Calculations on La2(C3H2O6)3·6H2O [R32] with r2SCAN+rVV10 yield a root mean square atomic displacement (La, ∥ c, 298 K) of 0.092 Å, an rms vibrational amplitude of lanthanum in a direction perpendicular to c at 298 K of 0.097 Å, a root mean square atomic displacement (H, ∥ c, 298 K) of 0.189 Å, an rms vibrational amplitude of hydrogen in a direction perpendicular to c at 298 K of 0.190 Å, a root mean square atomic displacement (C, ∥ c, 298 K) of 0.111 Å and an rms vibrational amplitude of carbon in a direction perpendicular to c at 298 K of 0.113 Å.

With DFT-r2SCAN, we obtain for ferroelectric AsCsH2O4 a root mean square displacement (RMSD) of Cs along the crystallographic a axis at 298 K of 0.177 Å, an rms displacement of Cs along the b axis at 298 K of 0.173 Å, a root mean square atomic displacement (Cs, ∥ c, 298 K) of 0.142 Å, a root mean square displacement (RMSD) of H along the crystallographic a axis at 298 K of 0.187 Å, an rms displacement of H along the b axis at 298 K of 0.185 Å and a root mean square atomic displacement (H, ∥ c, 298 K) of 0.188 Å.

With DFT-r2SCAN, we obtain for LiS2Sb [C2/c] a root mean square displacement (RMSD) of Li along the crystallographic a axis at 298 K of 0.283 Å, an rms displacement of Li along the b axis at 298 K of 0.268 Å, a root mean square atomic displacement (Li, ∥ c, 298 K) of 0.208 Å, a root mean square displacement (RMSD) of Sb along the crystallographic a axis at 298 K of 0.117 Å, an rms displacement of Sb along the b axis at 298 K of 0.115 Å and a root mean square atomic displacement (Sb, ∥ c, 298 K) of 0.136 Å.

With r2SCAN+rVV10, we obtain for Cd3HgS4 [Pmn21] a root mean square displacement (RMSD) of Hg along the crystallographic a axis at 298 K of 0.169 Å, an rms displacement of Hg along the b axis at 298 K of 0.170 Å, a root mean square atomic displacement (Hg, ∥ c, 298 K) of 0.172 Å, a root mean square displacement (RMSD) of Cd along the crystallographic a axis at 298 K of 0.140 Å, an rms displacement of Cd along the b axis at 298 K of 0.141 Å and a root mean square atomic displacement (Cd, ∥ c, 298 K) of 0.145 Å.